Computed values

Formula  Symmetry  System  Functional  Remark  Result  experiment
Cu3NiSi2Sr2  P3m1  neutral Si on the Cu site (Si_Cu) (site 1 of 3), 32-atom simulation cell  r2SCAN+rVV10  -  density of states within about 0.4 eV of the Fermi level 0.386 states/eV per atom  -
Co3GeSc2  P63/mmc  -  WC  -  density of states within about 0.4 eV of the Fermi level 1.082 states/eV per atom  -
NiAs-type CuSn  P63/mmc  Pd on the Sn site (Pd_Sn), 25% Pd-doped  vdW-DF-C09  -  density of states within about 0.4 eV of the Fermi level 0.436 states/eV per atom  -
Al2GeNi5  C2/m  Cu on the Al site (Cu_Al), sublattice concentration 1/8  HISS  -  density of states within about 0.4 eV of the Fermi level 0.296 states/eV per atom  -
Ni6RuZn  P4/mmm  neutral Ru on the Zn site (Ru_Zn), 32-atom simulation cell  r2SCAN  -  density of states within about 0.4 eV of the Fermi level 0.751 states/eV per atom; spin polarisation near the Fermi level -39.06 %; net spin moment of the cell 25.41 μB; largest spin moment on one atom 1.730 μB  -
HfTaSe3Te  P3m1  Sb substituting for Te, 1 in 4  vdW-DF3-opt2  -  density of states within about 0.4 eV of the Fermi level 0.375 states/eV per atom  -
antiperovskite CSnY3  -  Cd on the Sn site (Cd_Sn), sublattice concentration 1/8  optPBE-vdW  -  density of states within about 0.4 eV of the Fermi level 0.402 states/eV per atom  -
1T-HfTe2  P-3m1  Nb substituting for Hf, 1 in 9  HSE06+D3(BJ)  -  density of states within about 0.4 eV of the Fermi level 0.251 states/eV per atom  -
HfSe8TaZr2  C2/m  neutral interstitial Zr (Zr_i), 24-atom simulation cell  BEEF-vdW  -  density of states within about 0.4 eV of the Fermi level 0.397 states/eV per atom  -
Ge3LaRu  I4mm  As on the Ge site (As_Ge) (5-fold site), sublattice concentration 1/15  HLE17  -  density of states within about 0.4 eV of the Fermi level 0.620 states/eV per atom  -
FePd3  C2/m  -  r2SCAN  -  density of states within about 0.4 eV of the Fermi level 0.657 states/eV per atom; spin polarisation near the Fermi level -40.44 %; largest spin moment on one atom 3.570 μB  FePd3 (Cu3Au type, Pm-3m): ordered moment 3.1 μB (for Fe, atomically ordered, neutron diffraction)
In2Pd3S2  R-3m  N on the S site (N_S), sublattice concentration 1/8  AM05  -  density of states within about 0.4 eV of the Fermi level 0.427 states/eV per atom  -
CoCuScSn  F-43m  neutral Co on the Cu site (Co_Cu), 32-atom simulation cell  HSE06  doubtful: the cells may differ in a second way, such as a distortion that only some of them made, so their differences needn't come from the stated change  density of states within about 0.4 eV of the Fermi level 0.258 states/eV per atom  -
AgBaMg  I4/mmm  neutral Mg vacancy (V_Mg), 30-atom simulation cell  HSE06  -  density of states within about 0.4 eV of the Fermi level 0.636 states/eV per atom  -
C3NTi3V  R3m  neutral C on the N site (C_N), 32-atom simulation cell  HSE06  -  density of states within about 0.4 eV of the Fermi level 0.220 states/eV per atom  -
Hf2InTe4  P2/m  -  r2SCAN  -  density of states within about 0.4 eV of the Fermi level 0.418 states/eV per atom  -
PtS4Ti  P-3m1  -  r2SCAN+rVV10  -  density of states within about 0.4 eV of the Fermi level 0.188 states/eV per atom  -
CNSe2Y4  P2/m  neutral Se vacancy (V_Se) (site 2 of 2), 32-atom simulation cell  HSE06  -  density of states within about 0.4 eV of the Fermi level 0.241 states/eV per atom  -
CoNi2Pt  I-4m2  -  r2SCAN+rVV10  -  density of states within about 0.4 eV of the Fermi level 0.947 states/eV per atom; spin polarisation near the Fermi level -70.06 %; largest spin moment on one atom 2.051 μB  -
C2N3Ta4W  P3m1  Nb on the Ta site (Nb_Ta) (site 2 of 4), sublattice concentration 1/16  PBEsol  -  density of states within about 0.4 eV of the Fermi level 0.289 states/eV per atom  -
Ga5Ta6  P63/mmc  neutral Ga vacancy (V_Ga) (next to 8 Ta), 44-atom simulation cell  PBEsol  -  density of states within about 0.4 eV of the Fermi level 0.466 states/eV per atom  -
CuPt7  Fm-3m  Sc on the Cu site (Sc_Cu), sublattice concentration 1/4  r2SCAN  doubtful  density of states within about 0.4 eV of the Fermi level 1.047 states/eV per atom  -
Ag3Al5  P2/m  neutral Al vacancy (V_Al) (next to 4 Ag and 8 Al), 32-atom simulation cell  LDA  -  density of states within about 0.4 eV of the Fermi level 0.340 states/eV per atom  -
Pt2RhZn  Cmmm  neutral Zn on the Pt site (Zn_Pt), 32-atom simulation cell  HSE06  -  density of states within about 0.4 eV of the Fermi level 0.529 states/eV per atom  -
NbS5SeSn2  P1  In on the Sn site (In_Sn) (next to 6 S), sublattice concentration 1/8  r2SCAN+D3(BJ)  -  density of states within about 0.4 eV of the Fermi level 0.227 states/eV per atom  -
diplatinum silicide  P31m  W on the Pt site (W_Pt) (4-fold site), sublattice concentration 1/18  PBEsol  -  density of states within about 0.4 eV of the Fermi level 0.357 states/eV per atom  -
AsIn3NSb  Imm2  P on the N site (P_N), sublattice concentration 1/5  HSE06  -  density of states within about 0.4 eV of the Fermi level 0.119 states/eV per atom  -
FeGaZr4  P4/mcc  neutral Zr vacancy (V_Zr), 24-atom simulation cell  HSE06  -  density of states within about 0.4 eV of the Fermi level 0.812 states/eV per atom  -
monoclinic C5Nb6  C2/m  In on the Nb site (In_Nb) (site 1 of 2), sublattice concentration 1/18  r2SCAN  -  density of states within about 0.4 eV of the Fermi level 0.316 states/eV per atom  -
V5P3N  P63/mcm  neutral V vacancy (8-fold site), 36-atom cell  BEEF-vdW  -  density of states within about 0.4 eV of the Fermi level 0.809 states/eV per atom  -
AgCu5  Cmmm  Mn on the Cu site (Mn_Cu) (site 2 of 3), sublattice concentration 1/30  r2SCAN  -  density of states within about 0.4 eV of the Fermi level 0.298 states/eV per atom; spin polarisation near the Fermi level -5.30 %; net spin moment of the cell 4.401 μB; largest spin moment on one atom 4.084 μB  -
inverse spinel nickel cobalt oxide  Imma  neutral O vacancy (V_O) (next to 3 Co and 1 Ni), 28-atom simulation cell  optPBE-vdW  doubtful  density of states within about 0.4 eV of the Fermi level 0.599 states/eV per atom; spin polarisation near the Fermi level -54.19 %; net spin moment of the cell 7.997 μB; largest spin moment on one atom 2.366 μB  -